At the LDA level, the InSb2Se (0 1 0) surface (space group No. 2) (14.0 Å thick film) (remark: doubtful: it includes the strain energy of another functional's geometry) shows a surface energy γ of 0.14 J/m^2. At the PET-MAD-S 1.6 (machine-learned potential) level, the point defect Sb_Sn (next to 3 Ni and 3 Pd) in Sn2NiAuPd (space group No. 156) (site fraction 1/12) shows a substitutional energy of 0.34 eV.